DFT results

* Hf2Nb16C15 (C2/m), middle pair: r2SCAN+rVV10+SOC (remark: doubtful: it includes the strain energy of another functional's geometry) E(pair) − E(isolated defects) 0.031 eV
* Cd6Hg2PS7 (Imm2, no. 44), pair in the far arrangement: r2SCAN+D3(BJ)-ATM (remark: doubtful: it includes the strain energy of another functional's geometry) E(pair) − E(isolated defects) -0.579 eV
* Sc3Al3SiN5 (Cm, no. 8), small pair separation: PET-OMAD-S+D3(BJ) (machine-learned potential) (remark: doubtful: the cells may differ in a second way, such as a distortion that only some of them made, so their differences needn't come from the stated change) E(pair) − E(isolated defects) -4.605 eV
* Y2Pd6PS7 (I222, no. 23), pair arrangement: intermediate: PBEsol (remark: doubtful) E(pair) − E(isolated defects) 0.068 eV
* Ga7Al7O12F2 (P-1), close pair: SevenNet-l3i5 (machine-learned potential) E(pair) − E(isolated defects) 0.022 eV
* In8PCAs6 (Amm2, no. 38), pair arrangement: intermediate: r2SCAN (remark: doubtful: the reference from which the result counts may be unsound) E(pair) − E(isolated defects) -0.093 eV
* Zr3Ti5PN7 (C2), far pair: PET-OMAD-S (machine-learned potential) E(pair) − E(isolated defects) -0.263 eV